Simulation summary

According to HSE06 hybrid DFT, Hf-site Ca paired with H in an interstitial position (Ca_Hf–H_i) in m-HfO2 (remark: the host may rearrange around Ca_Hf–H_i(+2); the host may rearrange around Ca_Hf(0)) has a complex binding energy (positive if bound) for Fermi level at the host's own trapped hole's level of 0.37 eV.